First-principles data

the gas-phase dissociative electron attachment e⁻ + CFCl2I → CFCl2⁻ + I by ωB97M-V//ωB97X-D3(BJ) (remark: not checked against measurements) → Eth (thermochemical, 0 K) -0.25 eV
NiCl2(10-14), ligand transfer Cl* + HCOOH → HCOO* + HCl, which hands HCOO to a top Ni atom (originally bonded to 5 Cl), 1.44 nm² cell by RPBE//r2SCAN+rVV10 (remark: not checked against measurements) → ΔE_ads before reaction (negative if bound) -0.30 eV, overall reaction energy, separated reactants to separated products 0.62 eV, reaction energy before product desorption, relative to the separated reactants 0.94 eV, desorption energy of the volatile product -0.32 eV
the reaction Ru(CO)* → Ru* + CO* on Ru(10-11) by harmonic transition-state theory on r2SCAN+rVV10//rev-vdW-DF2 (remark: the same calculation in rev-vdW-DF2 missed its lab check on barriers) → log10 k_fwd (s⁻¹) at 200 °C 10.5, log10 k_fwd (s⁻¹) at 300 °C 10.9, log10 k_fwd (s⁻¹) at 400 °C 11.2, common logarithm of the rate constant of the back reaction in s⁻¹ per site, at 300 °C and unit coverages 10.6
breakup of a free Pd(OAc) molecule into atomic palladium and OAc⁻ on electron capture by CCSD(T)//ωB97X-D3(BJ) (remark: not checked against measurements) → Eth (thermochemical, 0 K) -0.23 eV
amorphous In-Ga-Zn oxide (In:Ga:Zn = 2:3:1), O atom (bonded to 2 In and 2 Ga at 1.85 to 2.28 Å), defect-free, quenched sample 2 by r2SCAN with semicore states (remark: such values missed their lab check; a learned potential made the glass; the sign means little, as η is near 1) → ¹⁷O C_Q -2.31 MHz
Ta(NMe2)5 adsorbed on bare MgO(100), not dissociated, surface concentration 0.71E14 cm-2 by r2SCAN+rVV10 → shortest interfacial H-Mg bond, adsorbate H to substrate Mg 2.40 angstrom, largest change in d(Ta–N) from the free to the adsorbed molecule 0.013 angstrom
Si(100)-(2×1):H with one H bonded to each Si of every dimer, band of the N-C stretch of CH3 bonded to N (mixed with the C-C stretch of CH3 bonded to C; 2 modes per cell) at the reacting site after the step Si-H* + Hf(NEtMe)4 → Si-Hf(NEtMe)3* + HNEtMe, 1.2 nm² surface cell by rev-vdW-DF2 (remark: the product may have lower forms) → intensity-weighted band center in the harmonic approximation 960 1/cm
InGaZnO4 (amorphous, quench rate = 3 K/ps), O atom (bonded to 1 In, 1 Ga and 1 Zn; 3.29 Å from the defect) at an O vacancy (charge 0; the missing O was bonded to 2 In, 1 Ga and 1 Zn; nearest metals Zn at 1.5 Å, In at 1.9 Å, Ga at 2.1 Å, In at 3.0 Å and Ga at 3.6 Å) by r2SCAN (remark: not checked against measurements; a learned potential made the glass; includes a lasting rearrangement of the glass; with the core hole its sign may differ) → initial-state O 1s core-level shift (CLS) from the mean O binding energy in the defect-free film 0.36 eV, change in the atom's initial-state O 1s binding energy on introducing the defect 0.05 eV
amorphous In-Ga-Zn oxide (In:Ga:Zn = 2:1:3), defect-free, quenched sample 2 by r2SCAN ΔSCF (remark: such values missed their lab check; a learned potential made the glass) → change in the site-averaged binding-energy spacing ΔEB(O 1s − In 3d) on going from crystalline In2O3 to the sample 0.03 eV, Δ[EB(O 1s) − EB(Ga 2p)] (mean binding energies, relative to crystalline β-Ga2O3) -0.34 eV, change in the site-averaged binding-energy spacing ΔEB(O 1s − Zn 2p) on going from crystalline ZnO to the sample -0.31 eV
surface decomposition of SiHCl3* to SiCl3* + H* on the Si termination of tetragonal-phase MoSi2(112) by RPBE//rev-vdW-DF2 → transition-state energy relative to the gas-phase reactant 0.90 eV
tetragonal Al3Nb [I4/mmm, no. 139], vacant Nb site (VNb), TiAl3 prototype, Pearson symbol tI8 by r2SCAN (remark: this method missed its lab check on diffusion in compounds; a lower path may exist) → in-plane migration energy Em (⊥ c) 4.62 eV, Q⊥c (formation plus migration), stoichiometric crystal at 300 °C 6.49 eV
beta-Si3N4, P-for-Si substitution paired with a C-for-Si substitution (PSi–CSi), charge 0, spin 1/2, about C1 symmetry, nucleus: C with 3 N at 1.44 to 1.46 Å, part of the defect and with the most spin by r2SCAN on HSE06 geometries → spin-up minus spin-down electron count in the atom's Voronoi cell 0.661 electrons
gas-phase dissociative ionization e⁻ + BH3(OMe2) → BH3⁺ + Me2O + 2 e⁻ by r2SCAN-D4//ωB97X-D3(BJ) (remark: not checked against measurements) → Eth (thermochemical, 0 K) 12.53 eV
gas-phase reaction MoCl5 + H2O2 → Mo(OOH)Cl4 + HCl by ωB97M-V//ωB97X-D3(BJ) → Eckart tunnelling factor κ at 100 °C for the highest TS 1.6, Eckart tunnelling factor κ at 200 °C for the highest TS 1.3, Eckart tunnelling factor κ at 300 °C for the highest TS 1.2, Eckart tunnelling factor κ at 400 °C for the highest TS 1.2
amorphous HfO2 surface bearing 6.7 OH groups per nm², reaction O-H* + TiCl4 → O-TiCl3* + HCl, lateral cell area 1.19 nm², under 10 Pa of gas by transition-state theory on r2SCAN+rVV10 (remark: this method missed its lab check on sticking probabilities; one patch of a glass that a learned potential made) → log kb (base 10, backward reaction, s⁻¹) at 250 °C 8.2, log10 of the reactive uptake coefficient at 250 °C 0.0
Cp adsorbed on Al/Ni-terminated NiAl(110) precovered with 3.7 I per nm², supercell area of 1.64 nm² by RPBE//rev-vdW-DF2 (remark: the same calculation in rev-vdW-DF2 missed its lab check on clean surfaces) → formation energy relative to CH4(g) and H2(g) 7.13 eV
BHOC(CH3)(CHC(CH3)(O))* on Mo(321) by rev-vdW-DF2 → longest O-C bond length in the adsorbate 1.44 angstrom, max. C-C bond length (adsorbate) 1.52 angstrom
luberoite (Pt5Se4), r2SCAN cell and atomic positions, with c > a > b by LAK + Boltzmann transport with a constant mean free path (remark: the same calculation in r2SCAN missed its lab check) → apparent carrier concentration from the magnitude of the mean Hall coefficient at 295 K 2.80 ×10²² cm⁻³, ratio of Hall mobility to mean free path (in nm) at 295 K 0.919 cm²/(V s)
polar orthorhombic (Pca21) Hf0.5Zr0.5O2 with Mn on 9.38% of the cation sites and compensating vacancies on 4.69% of the O sites, stress-free, one quasi-random Zr15Hf14Mn3O61 cell by HSE06 (remark: not checked against measurements) → computed bandgap (counting any defect levels) 3.46 eV
bare rutile-phase SnO2 (110) substrate, surface O atom (bonded to 2 Sn; level with the surface's top heavy atom; one of 6 alike) by r2SCAN ΔSCF on r2SCAN+rVV10 geometries (remark: its lab check passed, but had no case like this) → O 1s binding energy (referenced to the vacuum level, calibrated to one measured line) 535.38 eV, O 1s binding energy shift relative to the substrate peak -1.56 eV, initial-state part of BE(O 1s) − BE(substrate O 1s) -1.55 eV, ΔBE_final(O 1s) vs. substrate peak -0.01 eV
orthorhombic PtSi [Pnma, no. 62], freestanding 0.18-nm-thick (010)-oriented thin film, thickness 1 ML, temperature 300 K, current direction [001] by PBEsol + non-self-consistent spin-orbit coupling on rescaled r2SCAN geometries (remark: not checked against measurements; as cut, the layer is separate chains rather than a bonded sheet; partly reconstructed from the ideal cut) → Sharvin conductance per unit width 0.904 G₀/nm, conductance per unit cross-section in the ballistic limit 0.389 ×10¹⁵ S/m², Sharvin conductance per unit area relative to the bulk value 1.00, bulk-normalized conductivity (CRTA, same τ as bulk) 0.463
the reaction SiI2CH2CHCH2* → SiICH2CHCH2* + I* on Ni/Si-terminated NiSi(010) (axes b < a < c) by harmonic transition-state theory on r2SCAN+rVV10//rev-vdW-DF2 (remark: the same calculation in rev-vdW-DF2 missed its lab check on barriers) → log10 k_fwd (s⁻¹) at 200 °C 9.0, log10 k_fwd (s⁻¹) at 300 °C 9.6, log10 k_fwd (s⁻¹) at 400 °C 10.0, common logarithm of the rate constant of the back reaction in s⁻¹ per site, at 300 °C and unit coverages 6.3
Hf(NH2)(HI)I2(ads) on HfN(100) with Hf/N termination by RPBE//rev-vdW-DF2 (remark: the same calculation in rev-vdW-DF2 missed its lab check; the program warned about an electronic state) → reaction energy to form it from solid hafnium and gaseous HI, NH3 and H2 -4.93 eV
hexagonal La2O3 [P-3m1, no. 164], Cr-for-La substitution (CrLa), minimum-energy configuration at every charge state by r2SCAN (remark: the supercell may bias an open shell's anisotropy; not checked against measurements) → linear strain dependence of the formation energy under in-plane biaxial tension on (001), defect charge +1, Fermi level pinned at the valence band edge 220 meV/%, strain sensitivity of the charged-state formation energy at the VBM, q = +1, uniaxial tensile stress along [100], signed per unit tensile strain 42 meV/%
cubic PtAl [P213, no. 198], free-standing [110] NW (diameter 1.5 nm), Al42Pt42 per period, 84 atoms in total by PBEsol on rescaled r2SCAN geometries (remark: not checked against measurements) → energy per atom relative to the bulk crystal at 0 K 0.511 eV per atom, excess energy per unit nominal surface area at 0 K 2.12 J m-2
amorphous SiO2 surface bearing 4.1 OH groups per nm², (cyclopentadienyl)tris(dimethylamido)hafnium adsorbed on a full inhibitor layer of HCOOH (bound by HCOOH + OH* → CHO2* + H2O; 4.1 per nm²), less one molecule per cell,, surface cell area 1.45 nm² by ωB97M-V//r2SCAN+rVV10 (remark: not checked against measurements; one patch of a glass that a learned potential made; the slab has a lower form) → adsorption energy of the intact molecule, negative when bound -1.16 eV
Al2O3 film on the Al0.25Ga0.75N(0001) substrate, Al atom (bonded to 4 O at 1.74 to 1.86 Å; 2.3 Å from the defect's centre; 4.1 Å into the amorphous Al2O3 from the interface at the N face (000-1) of Al0.25Ga0.75N) at an O vacancy (charge 0; 3.2 Å into the amorphous Al2O3 from the interface at the N face (000-1) of Al0.25Ga0.75N) in a stack by PBEsol ΔSCF on HSE06 geometries (remark: atoms' shifts narrowly missed their lab check; one small model of the interface; the glass has partly ordered; the frozen core made Al's shifts 12% off in test molecules; includes this model's interface dipole) → Al 2p core-level shift relative to the mean binding energy inside defect-free Al0.25Ga0.75N 0.97 eV, initial-state part of ΔEB(Al 2p) w.r.t. the mean EB of interior sites in Al0.25Ga0.75N with the defect absent 0.76 eV, screening part of ΔBE(Al 2p) vs. avg. BE inside defect-free Al0.25Ga0.75N 0.21 eV
free-standing (011) slab of antipolar orthorhombic (Pbca) Hf0.5Zr0.5O2 with 8 cation layers, bare slab with cations ordered in alternating Hf and Zr planes, Miller indices for a 10.0 × 5.2 × 5.1 Å cell by r2SCAN+rVV10 (remark: not checked against measurements) → cation layer 7–8 spacing (numbering from the higher-E_vac side) 1.633 angstrom
clean (111) surface of platinum, MoO2Cl2 adsorbed on a full inhibitor layer of butanethiol (bound by BuSH → C4H9S* + ½ H2; 5.4 per nm²), less one molecule per cell,, surface cell area 1.67 nm² by transition-state theory on optB88-vdW//r2SCAN+rVV10 (remark: not checked against measurements; it binds more strongly between the inhibitors; rates may be too high at low temperature; the adsorbed precursor is ionized, so this holds only at about one per cell; with estimated vibrations) → Arrhenius Ea for molecular desorption at 400 °C 1.13 eV, log10 k_des (k_des in s⁻¹) for desorption of the intact molecule at 250 °C 5.5, log10 k_des (k_des in s⁻¹) for desorption of the intact molecule at 400 °C 7.9, log10 k_des (k_des in s⁻¹) for desorption of the intact molecule at 550 °C 9.5
antimonselite (Sb2Se3), P-for-Sb substitution (PSb), Wyckoff position 4c, coordinated by 6 Se at an average distance of 2.95 Å by r2SCAN+rVV10 → Bader charge of the P atom in charge state +2 0.42 e, Bader charge of the P atom in charge state 0 0.43 e, Bader charge of the P atom in charge state -2 0.10 e
amorphous In-Zn-O with In:Zn = 2:1, O atom (bonded to 2 In and 2 Zn; 2.71 Å from the defect) at interstitial H (charge -1; as H on metal; nearest metals Zn at 1.6 Å, Zn at 1.7 Å, In at 3.0 Å, Zn at 3.3 Å and In at 3.4 Å) by LAK on r2SCAN geometries (remark: such values missed their lab check; a learned potential made the glass; usually not the lowest form at this charge) → ¹⁷O C_Q 1.17 MHz
cubic Rh [Fm-3m, no. 225], densely packed step exposing a triangular microfacet (step B) on the (111) facet, unreconstructed, monatomic step, from vicinal (221), terrace width 7.7 Å by r2SCAN+rVV10 on rescaled PBEsol geometries (remark: run without spin, though a magnetic state lies lower; such dipoles came out smaller than the few measured ones) → electric dipole moment of one repeat length of step (positive for work function change ΔΦ < 0) 0.201 D